First-principles data

According to r2SCAN+rVV10, a shorted capacitor of polar (Pca21) HfO2 (111) between Ru(0001) electrodes (6 cation planes thick, hcp Ru strained to fit the film, abrupt single-domain model, polarization counted from cubic fluorite, with 1/2 O removed and 1/2 F added for each outermost cation at its top interface, polarized away from the top interface, at the interface that the polarization points away from) (remark: not checked against measurements) has an areal density of contacts between fluorine in the film and ruthenium in the electrode of 2.2 per nm², a shortest F(film)–Ru(electrode) distance of 2.10 angstrom, an interatomic distance averaged over F(film)···Ru(electrode) contacts of 2.10 angstrom, an areal density of contacts between oxygen in the film and ruthenium in the electrode of 4.5 per nm², a shortest O(film)–Ru(electrode) distance of 2.11 angstrom and an interatomic distance averaged over O(film)···Ru(electrode) contacts of 2.17 angstrom.